Calculated properties

[r²SCAN] cubic LaMgAgIn in F-43m: unscreened Drude plasma energy = 4.65 eV, lowest plasmon frequency = 11.31 eV, interband absorption edge = 0.35 eV, plasmonic figure of merit −ε′/ε″ at 633 nm = 0.34, solar absorptance α_s (opaque) = 41 %, light transmittance τ_v of a 10 nm layer = 25 %
[r²SCAN] tetragonal Sc2Ir5ZnB2 in P4/mbm: unscreened Drude plasma energy = 3.07 eV, smallest principal value of unscreened ħω_p = 2.51 eV, lowest plasmon frequency = 22.58 eV, solar absorptance α_s (opaque) = 50 %, light transmittance τ_v of a 10 nm layer = 21 %, width of the hyperbolic region = 0.00 eV
[r²SCAN] orthorhombic ThNbC2 in Pnma: unscreened Drude plasma energy = 2.81 eV, smallest principal value of unscreened ħω_p = 2.25 eV, lowest plasmon frequency = 15.99 eV, solar absorptance α_s (opaque) = 53 %, light transmittance τ_v of a 10 nm layer = 30 %, width of the hyperbolic region = 0.00 eV
[r²SCAN] tetragonal ScCu4Zn2 in I4/mmm: unscreened Drude plasma energy = 5.64 eV, smallest principal value of unscreened ħω_p = 5.39 eV, lowest plasmon frequency = 12.66 eV, plasmonic figure of merit −ε′/ε″ at 633 nm = 0.86, solar absorptance α_s (opaque) = 31 %, light transmittance τ_v of a 10 nm layer = 35 %
[r²SCAN] hexagonal Hf3N in P6322: unscreened Drude plasma energy = 2.08 eV, smallest principal value of unscreened ħω_p = 1.44 eV, lowest plasmon frequency = 16.69 eV, solar absorptance α_s (opaque) = 47 %, light transmittance τ_v of a 10 nm layer = 29 %, width of the hyperbolic region = 0.00 eV
[r²SCAN] tetragonal ordered CaPt2Sn0.5Si1.5 in P-4m2: unscreened Drude plasma energy = 4.76 eV, smallest principal value of unscreened ħω_p = 2.25 eV, lowest plasmon frequency = 16.47 eV, plasmonic figure of merit −ε′/ε″ at 633 nm = 0.64, solar absorptance α_s (opaque) = 35 %, light transmittance τ_v of a 10 nm layer = 35 %
[r2SCAN+rVV10] monoclinic Y6GaTe5 in C2/m: unscreened Drude plasma energy = 3.75 eV, smallest principal value of unscreened ħω_p = 3.58 eV, lowest plasmon frequency = 15.68 eV, solar absorptance α_s (opaque) = 61 %, light transmittance τ_v of a 10 nm layer = 51 %, width of the hyperbolic region = 0.00 eV
[r²SCAN] SrIr2Ge2 in I4/mmm: unscreened Drude plasma energy = 4.02 eV, smallest principal value of unscreened ħω_p = 3.43 eV, lowest plasmon frequency = 15.16 eV, solar absorptance α_s (opaque) = 52 %, light transmittance τ_v of a 10 nm layer = 34 %, width of the hyperbolic region = 0.21 eV